First-principles data

Formula & Space group & System & Method & Remark & Result \\
\hline
orthorhombic TiSi2 (titanium disilicide) & #70 & interstitial Ti, axes labelled so that c > b > a & r2SCAN & not checked against measurements & migration volume (along c) 1.4 Å³; Vineyard attempt frequency (along c) 30 THz; magnitude of the saddle's imaginary frequency (along c) 2.1 THz \\
low-density a-InGaZnO4 (ρ = 5.53 g/cm³) & - & O atom (neighbours Zn at 2.05 Å (which has 4 O), In at 2.06 Å (5 O), In at 2.10 Å (4 O), Zn at 2.16 Å (5 O); 3.43 Å from the defect) at an O vacancy holding one H (charge 0; as H on metal; the missing O was bonded to 2 In and 1 Ga; nearest metals In at 1.9 Å, Ga at 2.0 Å, In at 2.2 Å, Zn at 3.9 Å and Zn at 3.9 Å) & LAK on r2SCAN geometries & a learned potential made the glass; this form is never the stable one in HSE06 & net s spin on the atom (in its PAW sphere) 0.005 electrons; net p spin on the atom (in its PAW sphere) 0.063 electrons \\
reactant complex of the gas-phase abstraction Ru(acac)2(CO)2 + H → Ru(CH3C(O)CHC(CH2)O)(acac)(CO)2 + H2 & - & doublet; acac: acetylacetonate & ωB97X-D3(BJ) & - & entropy at 298 K and 1 bar relative to the separated reactants -59.7 J/(mol K); total Hirshfeld charge on the first reactant's atoms -0.02 e; net spin population on the first reactant's atoms 0.03 \\
NH3 adsorbed on fluorinated bixbyite In2O3(111), with 10.1 F per nm² & - & coverage 0.56 per nm², intact & r2SCAN+rVV10 & one of several forms of this termination; a bond of the surface opens & deformation energy of the surface 0.51 eV; deformation energy of the adsorbate 0.02 eV; interaction energy of the deformed adsorbate and surface -2.32 eV; nonlocal dispersion term of the adsorption energy -0.18 eV; zero-point energy change on adsorption 0.14 eV; highest harmonic wavenumber of the adsorbate 3579 cm-1 \\